Crystal  Symmetry  Theory  Remark  Heat of formation [eV atom⁻¹]  experiment
CuSiP$_2$  I$\bar{4}$2d  DFT (PBEsol)  -  -0.14  -
CoAgRu$_5$  R3m  SevenNet-0 (machine-learned potential)  -  0.27  -
NbMoW$_2$Ru$_4$Co$_8$  I4mm  OFR2  doubtful: it includes the strain energy of another functional's geometry  -0.03  -
C$_{48}$H$_{20}$I$_4$  P$\bar{1}$  rVV10  -  -0.05  -
Sr$_2$Rh$_2$Co  Immm  PET-OMat-S (machine-learned potential)  -  -0.07  -
GeC  R3m  HSE06 hybrid DFT  -  0.35  -
Li$_2$AlGaSSe$_3$  P1  HSE06 hybrid DFT  -  -1.18  -
Y$_3$HfO  Pm$\bar{3}$m  DFT (PBEsol)  -  -1.11  -
Ag8Ga  I4/mmm  vdW-DF2  -  0.02  -
Hf$_2$Fe$_7$  C2/m  PET-OMat-S (machine-learned potential)  -  -0.19  -
Cs$_4$Au$_2$SbP  Amm2  PET-OMat-S (machine-learned potential)  -  -0.51  -
Cd$_3$Zn$_3$S$_2$Se$_4$  Pm  r2SCAN meta-GGA  -  -0.80  -
Sn$_6$H$_{12}$N$_3$OP  R3m  MS1  doubtful: it includes the strain energy of another functional's geometry  0.20  -
CsRbLi$_2$Te$_2$  P4mm  MACE-MPA-0 (machine-learned potential)  -  -1.08  -
PbMgSe$_2$  P4/mmm  r2SCAN meta-GGA  -  -0.92  -
YCuSTe  P21/c  HSE06 hybrid DFT  -  -1.39  -
Li$_2$BaSnO$_4$  I$\bar{4}$2m  DFT (PBEsol)  -  -2.12  -
WC-type TaN  -  PET-MAD-S 1.6 (machine-learned potential)  -  -1.34  TaN (hexagonal): formation enthalpy = -251 kJ/mol (298 K)
Re5Ga  Cmmm  optB88-vdW  -  0.20  -
C11b HfPd$_2$  -  r2SCAN meta-GGA  -  -0.84  -
Ga$_2$Al$_2$NAs$_3$  P$\bar{4}$m2  r2SCAN meta-GGA  -  -0.38  -
Hf4Pt3Ag  Pm  SevenNet-0 (machine-learned potential)  -  -0.86  -
Pd$_2$Pt$_6$In  Imm2  r2SCAN+SOC  doubtful: it includes the strain energy of another functional's geometry  -0.21  -
Ce$_3$LuTe$_2$SeS  Pm  MACE-MPA-0 (machine-learned potential)  -  -1.60  -